Computed values

Task: estimate the r²SCAN+rVV10 result for a single Zn adatom at a close-packed step of Au(100) (remark: this method missed its lab check on barriers; a lower route may have been missed).
Answer: barrier for adatom descent by rolling over the step edge, from the upper-edge site 0.810 eV